DFT results

| Crystal | Symmetry | Case | Theory | Remark | Result |
|---|---|---|---|---|---|
| HCl attack on a TaO(OH)2-OTaO(OH)2 cluster representing Ta2O5 with Ta–O bond rupture in aqueous medium | - | 3 additional explicit water molecules, 1 M preassociated etchant, incoming ligand binds to the metal first | B3LYP-D4/C-PCM | this method missed its lab check; rough, as its top isn't a saddle; the metal has fewer neighbors than in many solids, so may react far more easily than its film; the metal may hold too few waters; ωB97M-V's barriers on metals are below measured ones; forms with a further bridge, which can be much lower, were left out | ΔG at 25 °C from the lower to the upper of the two points defining the ωB97M-V barrier 39.8 kJ mol⁻¹ |
| amorphous InZnO_x (In/Zn = 1/1) | - | H atom (neighbours Zn at 1.63 Å (which has 3 O), Zn at 1.82 Å (4 O); nearest O at 2.62 and 2.63 Å) at interstitial H (charge -1; as H on metal; nearest metals Zn at 1.6 Å, Zn at 1.8 Å, In at 2.6 Å, In at 2.8 Å and Zn at 3.2 Å) | HSE06 on r²SCAN geometries | such values missed their lab check, which had only other elements; a learned potential made the glass; usually not the lowest form at this charge; includes a lasting rearrangement of the glass | C_Q (e²qQ/h) of ²H 0.049 MHz; EFG asymmetry parameter η 0.64 |
| β-Ga2O3 | - | Cu replacing Ga, at the Ga site with 6 O neighbors (average distance 2.00 Å), spin moment 3 μB in the +1 charge state and 2 μB in the 0 charge state | HISS | this method missed its lab check | (+1/0) donor level above the valence band 0.79 eV; (+1/0) donor level below the conduction band 4.60 eV |
| aqueous reaction H3PO4 + Hf(OH)3(NHHf(OH)3) → P(O)(OH)2(OHf(OH)3) + Hf(OH)3(NH2) | - | 1 M in pure H2O, no dissociation, no explicit solvent waters | DLPNO-CCSD(T)/CBS//B3LYP-D4 plus ωB97M-V/SMD solvation | checked against only a few measurements | ΔG at 25 °C -93.7 kJ mol⁻¹ |
| gas-phase reaction [Sc(NCO)3]2 → 2 Sc(NCO)3 | - | - | a collision-limit estimate on ωB97M(2)//PBE0-D3(BJ) | not checked against measurements | upper-limit estimate of log10(k_∞ / s⁻¹) at T = 200 °C -6.5; upper-limit estimate of log10(k_∞ / s⁻¹) at T = 300 °C -1.9; upper-limit estimate of log10(k_∞ / s⁻¹) at T = 400 °C 1.3 |
| Cu at the Σ3 (111)[1-10] symmetric tilt grain boundary in bcc Mo | - | substituting for Mo, 1.45 solute atoms per nm² | DFT-r2SCAN | - | minimum Cu-Mo distance 2.43 Å; net atomic charge of the Cu solute from Bader analysis -0.67 e; expansion normal to the boundary relative to the clean boundary -0.10 Å |
| gaseous GeCl(NH2) | - | name: amidochlorogermanium | B2GP-PLYP-D3(BJ)//ωB97X-D3(BJ) | not checked against measurements | IP_vert 9.92 eV; IE_ad 9.47 eV; vertical electron affinity 0.03 eV; adiabatic electron affinity (AEA) 0.49 eV; E(neutral) − E(anion) at the anion's equilibrium geometry 1.29 eV |
| Sn-doped CaTiO3 perovskite (7 Sn replacing Ti per 8 f.u.) | - | one special quasirandom structure relaxed to zero stress, space group P-1, pseudocubic a ≤ b ≤ c | DFT (LDA) | not checked against measurements | a-axis length 3.885 Å; unit cell parameter b 3.899 Å; cell parameter along the c axis 3.901 Å; V/f.u. 59.05 Å3; average M–X–M angle between connected octahedra 145.7 °; largest absolute difference between a cell angle and 90° 2.0 ° |
| amorphous TiO2 with 4.1 OH/nm² | - | bis(cyclopentadienyl)dimethylhafnium adsorbed, simulation cell cross-section 1.46 nm² | HSE06-D3(BJ)//r²SCAN+rVV10 | not checked against measurements; one patch of a glass that a learned potential made | E_ads of the molecule (negative = bound) -1.37 eV |
| c-Si | - | interstitial C, charge -1, spin 1/2, about Cs symmetry, nucleus: Si with 1 C at 1.80 Å and 3 Si at 2.33 to 2.44 Å, 3.02 Å from the atom with the most spin | DD-PBE0 on HSE06 geometries | the isotropic part lacks core polarization | isotropic ²⁹Si hyperfine parameter A_iso -67.2 MHz; A_dip(²⁹Si) (A∥ = A_iso + 2A_dip) -1.12 MHz |
| Rh(C2H5)Cl2(ads) → Rh(C2H4)Cl2(ads) + H(ads) on the Rh(111) surface | - | - | RPBE//rev-vdW-DF2 | - | forward activation barrier from the adsorbed reactant 0.79 eV |
| cubic Sc2O3 | Ia-3 | Mg on Sc's site, on the 24d site with 6 O neighbours at a mean 2.12 Å | r²SCAN with HSE06 band edges + a polaron self-interaction correction | a charge may not be stable; the host's gap may be too narrow; the carriers probably lie mostly on the host's atoms; this method missed its lab check | (0/-1) acceptor level above the valence band 1.06 eV; (0/-1) acceptor level below the conduction band 4.63 eV |
| P on S's site in free-standing monolayer GeS (puckered) | - | - | rev-vdW-DF2 | a lower bound, as the guest's own compounds aren't counted; not checked against measurements | formation energy for q = 0, Ge-rich, with μ_P set by black P 1.22 eV; formation energy for q = 0, S-rich, with μ_P set by black P 1.68 eV |
| gas-phase dissociation MoO2Cl(OiPr)⁻ → MoO2(OiPr)⁻ + Cl | - | - | ωB97M-V//ωB97X-D3(BJ) | not checked against measurements; far from the other functionals | 0 K dissociation energy 4.35 eV |
| wurtzite CdS | - | Ta replacing Cd | G₀W₀@r²SCAN + r²SCAN+rVV10 relaxation energies | spin-orbit coupling matters here, and is left out; less sure for a partly filled d or f shell; an unsure finite-size correction; not converged with the cell's size; not checked against measurements | (+3/+2) triple donor level above the valence band 1.25 eV |
| O vacancy with added H near the interface of SiO2 on the polar faces of GaN | - | Ga-face (0001) GaN/a-SiO2 interface 1, 0.7 Å into the SiO2 | DFT-HSE06 | one site in one model; the passivant doesn't stay bonded at the defect; not checked against measurements | binding energy of H in the p-type limit (E_F at the GaN VBM, free-atom reference, positive if bound) 3.79 eV |